Computed values

Formula  Symmetry  Case  Method  Remark  Substitution energy [eV]
orthorhombic niobium cobalt boride NbCoB2  Pnma  cobalt-site zinc (Zn_{Co}), 1 in 8  AM05  doubtful: it includes the strain energy of another functional's geometry  1.57
BaCuSn  P63/mmc  Au substituting for Cu, 1 in 8  GGA-PBEsol  -  -0.96
InGa4P4As  Cm  Sn substituting for Ga (site 3 of 4), 1 in 12  r²SCAN  -  2.02
orthorhombic copper gallium aluminum oxide CuGa3Al2O8  Imm2  oxygen-site nitrogen (N_{O}) (next to 2 Al and 2 Ga), 1 in 16  SevenNet-0+D3(BJ) (machine-learned potential)  -  2.63
tetragonal Zr-Mo compound Zr5Mo  P4/mmm  zirconium-site tantalum (Ta_{Zr}) (next to 4 Mo and 9 Zr), 1 in 20  r²SCAN  -  -0.11
hexagonal Mg-Sc-Pd compound Mg2Sc3Pd3  P63/mcm  scandium-site titanium (Ti_{Sc}), 1 in 12  MACE-MPA-0 (machine-learned potential)  -  0.87
orthorhombic La-Ir-In compound La2IrIn8  Cmmm  lanthanum-site zirconium (Zr_{La}), 1 in 6  r2SCAN+SOC  doubtful: it includes the strain energy of another functional's geometry  1.36
orthorhombic calcium scandium oxide CaSc2O4  Cmcm  calcium-site sodium (Na_{Ca}), 1 in 6  MACE-MPA-0 (machine-learned potential)  -  3.33
tetragonal Au-Ag-In compound AuAg15In4  P4/mmm  indium-site silicon (Si_{In}) (site 2 of 2), 1 in 8  LDA  doubtful: it includes the strain energy of another functional's geometry  0.83
NpOSe  P4/nmm  S substituting for Se, 1 in 8  HSE  doubtful: it includes the strain energy of another functional's geometry  -4.05
monoclinic ZrO2  -  zirconium-site ruthenium (Ru_{Zr}), 1 in 8  GGA-PBEsol  -  9.00
monoclinic gallium aluminum arsenide Ga2AlAs3  C2  arsenic-site germanium (Ge_{As}) (site 2 of 3), 1 in 24  HSE  doubtful: it includes the strain energy of another functional's geometry  1.95